compound; symmetry; system; method; remark; result; expt.
SrGaAlSe4; P4/nbm; (100) surface, 11.5 Å film; DFT-PBEsol; -; ionization potential 6.0 eV; -
hexagonal MoHfSi; P-62m; -; BEEF-vdW; -; formation energy -0.6 eV atom⁻¹; -
(110)-oriented cubic CdPo surface; F-43m; d_slab = 14.2 Å; N12-SX; -; electron affinity 4.0 eV; -
VGeSb; -; (100) surface slab, thickness t ≈ 7 Å (ordered-cell indices), Nb substitution at the outermost V sites; DFT-HSE06; -; "electronic density of states near the Fermi level (within about 0.2 eV) 0.312 states/eV per atom; near-EF spin polarization -62.75 %; largest atomic spin magnetic moment 1.367 Bohr magnetons"; -
(110)-oriented cubic BiAgSr surface; F-43m; d_slab = 12.5 Å; TM; -; ionization potential 3.6 eV; -
(11-20)-oriented rhombohedral Sc2N surface; R-3m; d_slab = 4.8 Å; SevenNet-0 (machine-learned potential); -; specific surface energy 1.7 J m⁻²; -
Ta3WMo2; P4/mmm; (101) surface, 12.1 Å film; SOGGA; -; electronic density of states near the Fermi level (within about 0.2 eV) 0.904 states/eV per atom; -
monoclinic Ga2TiZr2; C2/m; Sc dopant on a Ti site, 1 of 7 replaced; DFT-r2SCAN; -; electronic density of states near the Fermi level (within about 0.4 eV) 0.834 states/eV per atom; -
triclinic Ni5RhCo5; P1; -; MACE-MPA-0 (machine-learned potential); -; cell volume per atom 11 Å3/atom; -
rhombohedral AlGa2Pd4Sc; R-3m; -; DFT-PBEsol; -; bulk modulus B0 151 GPa; -
(311)-oriented fluorite CaF2 surface; -; d_slab = 6.5 Å; DFT-HSE06; -; specific surface energy 0.9 J m⁻²; CaF2 (Fm-3m): surface energy = 0.45 J/m² (298 K)
monoclinic Ag3Na9Sb4O16; P2; -; SevenNet-0 (machine-learned potential); -; formation energy -1.4 eV atom⁻¹; -
Ni3Sn-type InTi3; -; Bi dopant on a Ti site, 1 of 18 replaced; DFT-PBEsol; doubtful: the average over energy may be far from the value at the Fermi level itself, and can even change the other way; electronic density of states near the Fermi level (within about 0.4 eV) 1.231 states/eV per atom; -
monoclinic Pt3CoFe4; C2/m; Ag dopant on a Pt site (next to 4 Co and 8 Fe), 1 of 12 replaced; DFT-HSE06; doubtful: the cells may differ in a second way, such as a distortion that only some of them made, so their differences needn't come from the stated change; "electronic density of states near the Fermi level (within about 0.4 eV) 0.228 states/eV per atom; near-EF spin polarization -12.76 %; total magnetic moment per cell 65.35 Bohr magnetons; largest atomic spin magnetic moment 3.576 Bohr magnetons"; -
delafossite CuScO2; R-3m; As dopant on a Cu site, 1 of 7 replaced; DFT-HSE06; -; "lattice parameter a 3.209 angstrom; c lattice constant 17.34 angstrom; average distance from the impurity site to the 2 nearest atoms 2.033 angstrom; change in average atomic volume 0.782 %"; -
monoclinic In2PSb; Pm; Al dopant on an In site (site 4 of 6), 1 of 12 replaced; r2SCAN+rVV10; -; substitutional energy -0.4 eV; -
(010)-oriented monoclinic Pt2BaAsSb surface; P21/m; d_slab = 4.6 Å; DFT-PBEsol; -; vacuum work function 3.4 eV; -
orthorhombic CoCr6Mn2; Immm; -; DFT-r2SCAN; doubtful; cell volume per atom 13 Å3/atom; -
TaNiAl2; -; (110) film, about 8 Å thick (on the ordered crystal's own axes), with Ge for the outermost Al; DFT-PBEsol; -; vacuum work function 4.2 eV; -
ZrSn3Se8; P2/m; -; r2SCAN+D3(BJ); -; formation energy -0.7 eV atom⁻¹; -
(010)-oriented orthorhombic PtSbSe surface; Pmn21; d_slab = 5.2 Å; HSEsol; -; calculated band gap Eg 0.0 eV; -
hexagonal TlMg2; P-62m; -; DFT-PBEsol; -; cell volume per atom 23 Å3/atom; -
Sc4PtCu2Ga; R-3m; -; DFT-r2SCAN; -; electronic density of states near the Fermi level (within about 0.2 eV) 0.653 states/eV per atom; -
(11-20)-oriented trigonal Al3GaAs2Sb2 surface; P3m1; d_slab = 10.4 Å; MS1; -; electron affinity 3.8 eV; -
Ta4V3C7; R-3m; P substituting for C (site 4 of 4), 4.76% P; DFT-r2SCAN; -; "lattice parameter a 3.103 angstrom; c lattice constant 52.63 angstrom; average distance from the impurity site to the 6 nearest atoms 2.396 angstrom; change in average atomic volume 2.221 %"; -
(001)-oriented scheelite-type BiLiF4 surface; -; d_slab = 5.6 Å; DFT-HSE06; -; ionization potential 8.6 eV; -
orthorhombic Ni3CoFe2; Cmmm; -; DFT-HSE06; doubtful: it includes the strain energy of another functional's geometry; formation energy -0.2 eV atom⁻¹; -
AlYO3; -; (010) surface slab, thickness t ≈ 11 Å (ordered-cell indices), Se substitution at the outermost O sites; DFT-r2SCAN; -; electron affinity 4.3 eV; -
cubic YbCsBr3; Pm-3m; I dopant on a Br site, 1 of 24 replaced; DFT-HSE06; -; change in average atomic volume 1.084 %; -
V-phase AlSc2Si2; -; neutral B at an interstitial site, 30 atoms per supercell; mBEEF; -; electronic density of states near the Fermi level (within about 0.4 eV) 0.348 states/eV per atom; -
MgSb2F8; -; neutral Sb vacancy in a sheet, 33-atom cell; N12; -; vacuum work function 7.5 eV; -
(001)-oriented orthorhombic ZnNi4O5 surface; Immm; d_slab = 14.6 Å; DFT-r2SCAN; not the ground state; calculated band gap Eg 0.2 eV; -